Calculated properties

Within r2SCAN, Ti5V8 (R-3m) is found to have a resistivity times mean free path along worst axis of 32.8 ×10⁻¹⁶ Ω m² and a spin polarisation of current of 1 %. BaAg3Zn (P63/mmc) was studied in r2SCAN, where its resistivity times mean free path along worst axis equals 17.4 ×10⁻¹⁶ Ω m². Within r²SCAN+rVV10, Ba6Se5 (C2/m, #12) is found to have a resistivity times mean free path along worst axis of 73.1 ×10⁻¹⁶ Ω m² and a spin polarisation of current of -1 %. CrTa3Se6 (P6322, #182) was studied in r2SCAN, where its resistivity times mean free path along worst axis equals 78.4 ×10⁻¹⁶ Ω m² and its spin polarisation of current equals 46 %. Within r2SCAN, Ca9In4N (I4/m, #87) is found to have a resistivity times mean free path along worst axis of 30.1 ×10⁻¹⁶ Ω m². Ta6MnGa2 (P-62m, #189) was studied in r2SCAN, where its resistivity times mean free path along worst axis equals 44.7 ×10⁻¹⁶ Ω m². Sc6GeP2Te3 (C2/m, #12) was studied in r2SCAN, where its resistivity times mean free path along worst axis equals 49.8 ×10⁻¹⁶ Ω m². Within r²SCAN+rVV10, SrCa2LaSe4 (P2/m, #10) is found to have a resistivity times mean free path along worst axis of 37.4 ×10⁻¹⁶ Ω m². Within r2SCAN, La2MgPd4Ga3 (P-4m2, #115) is found to have a resistivity times mean free path along worst axis of 23.1 ×10⁻¹⁶ Ω m². Ti2NiZn (Pmma, #51) was studied in r2SCAN, where its resistivity times mean free path along worst axis equals 38.7 ×10⁻¹⁶ Ω m². Y6GeTe2S3 (C2/m, #12) was studied in r2SCAN, where its resistivity times mean free path along worst axis equals 29.0 ×10⁻¹⁶ Ω m². Within r²SCAN+rVV10, Y8As3Se4 (C2/m, #12) is found to have a resistivity times mean free path along worst axis of 33.5 ×10⁻¹⁶ Ω m². NbNi2Rh (Pmmn, #59) was studied in r2SCAN, where its resistivity times mean free path along worst axis equals 26.6 ×10⁻¹⁶ Ω m². MoNiGa (Imma, #74) was studied in r2SCAN, where its resistivity times mean free path along worst axis equals 18.8 ×10⁻¹⁶ Ω m². Ba2IrCuGa6 (R-3m, #166) was studied in r2SCAN, where its resistivity times mean free path along worst axis equals 26.7 ×10⁻¹⁶ Ω m². Within r2SCAN, CaPdAl (Pbcm, #57) is found to have a resistivity times mean free path along worst axis of 43.6 ×10⁻¹⁶ Ω m².